First-principles data

reaction CH3OH* → CH3* + OH* on Ru(0001) precovered with 3.1 Me-amd per nm², 1.59 nm² cell, Me-amd: N,N'-dimethylacetamidinate; harmonic transition-state theory on RPBE//rev-vdW-DF2 (remark: the barrier may be too low, as DFT didn't follow the whole path; the reactant is unbound in this method, so this means little); log10 of the forward rate constant in s⁻¹ at 200 °C: -10.2; log10 of the forward rate constant in s⁻¹ at 300 °C: -6.3; log10 of the forward rate constant in s⁻¹ at 400 °C: -3.5
IrF6* → IrF5* + F* on Ir(211) with 11.0 × 10¹⁴ F atoms/cm² present beforehand, supercell area of 1.09 nm²; harmonic transition-state theory on r2SCAN+rVV10//rev-vdW-DF2 (remark: the same calculation in rev-vdW-DF2 missed its lab check on clean surfaces' barriers; the layer rearranges into a higher form than its reference, and a lower one may exist; the barrier may be too high, as the path starts above the reactants' lowest state; a lower path, on which other bonds change too, may exist; may be too fast, as any rise to the separated fragments isn't counted); log10 of the forward rate constant in s⁻¹ at 200 °C: 1.5; log10 of the forward rate constant in s⁻¹ at 300 °C: 3.5; log10 of the forward rate constant in s⁻¹ at 400 °C: 4.9
dissociation of adsorbed Mo((CH3)3CN)2Cl2 into Mo((CH3)3CN)2Cl* plus Cl* on molybdenum ((110) facet) preloaded with 11.4 O per square nanometre, supercell area of 1.75 nm²; harmonic transition-state theory on rev-vdW-DF2 (remark: this method missed its lab check on clean surfaces' barriers; the layer rearranges into a higher form than its reference, and a lower one may exist; it may split as it lands; the layer has a lower arrangement that the search missed; the barrier may be too high, as the path starts above the reactants' lowest state; may be too fast, as any rise to the separated fragments isn't counted); log10 of the forward rate constant in s⁻¹ at 200 °C: 5.2; log10 of the forward rate constant in s⁻¹ at 300 °C: 6.8; log10 of the forward rate constant in s⁻¹ at 400 °C: 7.9
the reaction Rh(acac)(cod)* + H* → Rh(cod)* + Hacac* on Rh(111) precovered with 5.1 H per nm², 1.57 nm² cell, Hacac: acetylacetone (enol), acac: acetylacetonate, cod: 1,5-cyclooctadiene; harmonic transition-state theory on rev-vdW-DF2 (remark: this method missed its lab check on clean surfaces' barriers; a lower path, on which other bonds change too, may exist; may be too fast, as any rise to the separated fragments isn't counted); log10 of the forward reaction rate per site in s⁻¹ at unit coverages and 200 °C: 1.7; log10 of the forward reaction rate per site in s⁻¹ at unit coverages and 300 °C: 4.0; log10 of the forward reaction rate per site in s⁻¹ at unit coverages and 400 °C: 5.6